Computed values

isolated neutral F–Hg diatomic system, lowest-lying state found, unrestricted orbitals by scalar-relativistic r2SCAN => expectation value of S² (0.6 Å apart) 0.76, expectation value of S² (0.7 Å apart) 0.75, expectation value of S² (0.8 Å apart) 0.76, expectation value of S² (0.9 Å apart) 0.76, expectation value of S² (1 Å apart) 0.75, expectation value of S² (1.1 Å apart) 0.75
3C-SiC (space group F-43m, cubic), vacancy-phosphorus pair (V_C–P_Si), minimum-energy configuration at every charge state by HSE06 (remark: not checked against measurements) => transition level above valence band (+2/+1) 1.07 eV, pressure coefficient of the transition level's height above the valence band (+2/+1) -4 meV/GPa, pressure coefficient of the transition level's depth below the conduction band (+2/+1) 2 meV/GPa
solid Ti(C5Me5)(C3H3N2)Cl2 (C3H3N2 has SMILES c1cn[n-]c1), molecular crystal, space group P21/c, 4 formula units per primitive cell by rev-vdW-DF2 (remark: this method missed its lab check on differences between like compounds; this functional's sublimation energies depend on the pseudopotentials) => static sublimation energy (no vibrations) 126.8 kJ/mol, sublimation enthalpy at 298 K (estimated as the static energy minus 2RT) 121.9 kJ/mol, energy to separate the crystal into unrelaxed molecules 134.3 kJ/mol, energy change of a free molecule on relaxing from its shape in the crystal -7.5 kJ/mol
H3PO4-facilitated splitting of the BF2-OSi(OH)3 cluster (borosilicate glass model) at its B-O linkage by a water molecule in aqueous medium, microsolvated by 3 extra waters, 1 mol/L etchant, associative route by r2SCAN-D4/SMD//B3LYP-D4 (remark: this method missed its lab check; the change with temperature is unreliable) => log10 of the Eyring rate per bond in s⁻¹ (80 °C, 1 mol/L of etchant) 6.7, log10 of the Eyring rate per bond in s⁻¹ (160 °C, 1 mol/L of etchant) 8.1
h-BN (space group P6_3/mmc, hexagonal), interstitial hydrogen atom by G₀W₀@r2SCAN + r2SCAN+rVV10 relaxation energies (remark: the host's gap may be too narrow; not converged with the cell's size; not checked against measurements) => transition level above valence band (+1/-1) 3.38 eV
amorphous SiO2 with 2.1 OSiMe3/nm² and 2.1 OH/nm², band of the bend of OH bonded to Si (mixed with the motion of the slab's own bonds; Si-O stretch of OH bonded to Si; one mode per cell), 1.5 nm² supercell by r2SCAN+rVV10 (remark: such values missed their lab check in r2SCAN+rVV10; one small patch, and a learned potential made the glass) => harmonic wavenumber 980 cm-1
cubic Al (space group Fm-3m, cubic), substitutional In solute on the Al site at a coherent (111) twin boundary by r2SCAN (VASP) => relaxation volume (far from the fault) 9.6 Å³
CsCl-type RuAl(110) / one sheet of h-BN / CsCl-type RuAl(110) junction, bottom→top, matched at 5:12:5 surface cells, ≤ 1.4% strain, relative twists 5° then 5° between adjacent close-packed rows, zigzag edge direction of the sheet by r2SCAN + Landauer transport (remark: this method missed its lab check on sharp joins of pure metals; an idealized interface; a layer is distorted or partly rebuilt) => specific resistance of one spin channel alone (spin up) 14.3 fΩ m², specific resistance of one spin channel alone (spin down) 12.1 fΩ m²
fragmentation of an isolated Fe(CO)3(NH3) molecule into Fe(CO)2(NH3)⁻ and CO upon electron attachment by PBE0-D3(BJ)//ωB97X-D3(BJ) (remark: not checked against measurements; a ground state's spin is unsure) => thermochemical threshold energy at 0 K 1.15 eV
second TS of Si-N bond scission by H2SO4 in aqueous solution (Si(OH)3-NHSiH3 cluster model of silicon nitride), 3 further explicit waters, etchant at 1 mol/L, its parts already together, associative path; at this point: Si-N breaks by B3LYP-D4/C-PCM => Si-N distance (bond to the leaving group) 2.567 Å, magnitude of the imaginary frequency 129 cm-1
monoclinic HfO2, substitutional manganese impurity at the hafnium site, charge +1, spin 2, about C1 symmetry, nucleus: O with 3 Hf at 2.05 to 2.14 Å, 5.19 Å from the atom with the most spin by HSE06 (remark: the ground state is unsure) => isotropic ¹⁷O hyperfine coupling a -3.02 MHz, axial ¹⁷O hyperfine coupling b (A∥ = a + 2b) -3.49 MHz, net spin on the atom (in its Voronoi cell) 0.080 electrons, net s spin on the atom (in its PAW sphere) 0.002 electrons, net p spin on the atom (in its PAW sphere) 0.071 electrons
unsupported 2-cation-layer ZrO2 (001) slab cleaved from the tetragonal P42/nmc phase, hkl in the 3.6 × 3.6 × 5.2 Å cell setting, 2 H2O/26 Å² adsorbed on each face by LDA on r2SCAN+rVV10 geometries (remark: not checked against measurements; the film left that phase as it relaxed, and what it became depends on the search) => excess energy per surface area (mean of both faces, relative to the crystal and free H2O at 0 K) -0.643 J/m², energy relative to the bulk monoclinic (P21/c) phase and free H2O at 0 K -464.0 meV per cation
amorphous oxide with a metal composition of In:Ga:Zn = 2:1:2, O atom (bonded to 2 In and 2 Ga at 1.92 to 2.44 Å), pristine, quenched model 1 by r2SCAN with semicore states (remark: such values missed their lab check; a learned potential made the glass) => quadrupole coupling C_Q of ¹⁷O 2.63 MHz
[La(H2O)9]³⁺(aq) + SO4²⁻(aq) ⇌ [La(SO4)(H2O)7]⁺(aq) + 2 H2O, ligand, in any protonation state: sulfate by ωB97M-V/SMD//B3LYP-D4 with 12 explicit outer waters (remark: this method missed its lab check; the method's mean absolute error on like measurements is 1.8 log units) => log10 of the binding constant at 25 °C 2.1, standard Gibbs energy of reaction at 25 °C -11.8 kJ/mol
Si, silicon-germanium pair (Si_i–Ge_Si), charge -1, spin 1/2, about Cs symmetry, nucleus: Si with 4 Si at 2.33 to 2.35 Å, 3.99 Å from the atom with the most spin, mean of 2 alike by PBEsol on HSE06 geometries (remark: probably depends on the cell's size; sensitive to the k-mesh; the isotropic part lacks core polarization) => isotropic ²⁹Si hyperfine coupling a -35.1 MHz, axial ²⁹Si hyperfine coupling b (A∥ = a + 2b) -0.29 MHz
low-density amorphous InGaZnO4 (5.24 g/cm³), Zn atom (bonded to 3 O; 3.87 Å from the defect) at interstitial H (charge -1; as H on metal; nearest metals Zn at 1.6 Å, Zn at 1.8 Å, Zn at 3.3 Å, Ga at 3.4 Å and Ga at 3.7 Å) by r²SCAN (remark: such values missed their lab check; a learned potential made the glass; usually not the lowest form at this charge) => quadrupole coupling C_Q of ⁶⁷Zn 47.1 MHz, field-gradient asymmetry η 0.49
InP, substitutional oxygen impurity at the phosphorus site, uncharged, spin moment 1 μ_B per defect, 1e20 defects per cm³ by r2SCAN + T-matrix and Boltzmann transport (remark: this method missed its lab check; leaves out scattering by the defect's spin or reorientation) => lattice thermal conductivity at 300 K (with only the defect's mass change) 61.8 W/(m K), lattice thermal conductivity at 300 K (with only the defect's force-constant change) 41.0 W/(m K)
pristine W(110), reaction HfCp(NMe2)3 → C11H22HfN3* + H* (by C-H scission; HfCp(NMe2)3 = (cyclopentadienyl)tris(dimethylamido)hafnium) at a full inhibitor layer of ethanol (bound by EtOH → C2H5O* + ½ H2; 6.7 per nm²), surface cell area 1.48 nm², p = 10 Pa by transition-state theory on r2SCAN+rVV10 (remark: not checked against measurements; an unconfirmed saddle; with estimated vibrations) => Arrhenius activation energy of the reaction from the adsorbed state (250 °C) 2.30 eV, log10 of the prefactor of the reaction from the adsorbed state in s⁻¹ (250 °C) 8.2, log10 of the rate constant of the reaction from the adsorbed state in s⁻¹ (250 °C) -14.0, log10 of the reaction probability per collision (250 °C) -26.8
fcc Pb, after r2SCAN structural relaxation by r²SCAN => product ρλ of resistivity and mean free path (constant mean free path) 8.18 ×10⁻¹⁶ Ω m²
clean (110) surface of RuAl, F atom (bonded to Ta; F-Ta 1.87 Å) of intact adsorbed TaF5, adsorption density 1.00 nm⁻² by r2SCAN on r2SCAN+rVV10 geometries => Bader charge of F (ground state) -0.66 e, Bader charge of F (with the core hole, counting its charge) 0.01 e, adsorbate's gain of Bader electrons with the core hole (which overstates the charge transfer) 0.62
the reactant complex of the gas-phase reaction Al(CH3)3 + Si(OH)3(Si(OH)3) → Al(Si(OH)3)(CH3)2 + Si(OH)3(CH3), singlet; second reactant: a molecular model of an oxygen vacancy, which is an Si-Si bond; surface modeled: silica by ωB97X-D3(BJ) => Si-C distance (bond that the reaction forms) 3.80 Å, Si-C Mayer bond order (bond that the reaction forms) 0.00
bare Ru(0001) surface, Cl atom (in Cl3W; bonded to W, and to 2 Ru of the surface) of the adsorbed product of the step WCl4* → WCl3* + Cl* (earlier: WCl5 dissociates at its bond to Cl), adsorption density 0.99 nm⁻² by PBEsol ΔSCF on r2SCAN+rVV10 geometries (remark: not checked against measurements; the product may have lower forms) => core-level Cl 2p3/2 binding-energy shift (relative to Cl bonded to H in gaseous HCl, after adding the adsorbate-free surface's work function) -3.10 eV
gaseous CoI(CO)3⁻, anion of: tricarbonyliodocobalt by ωB97M-V//ωB97X-D3(BJ) => ground-state spin multiplicity 2
H loss from cyclo[C(CCH3)CCHCHCH]* to the surface, giving cyclo[C(CCH2)CCHCHCH]* + H*, on Ni/Si-terminated NiSi(111) by optB88-vdW//rev-vdW-DF2 (remark: the same calculation in rev-vdW-DF2 missed its lab check) => activation barrier from the adsorbed reactant 1.01 eV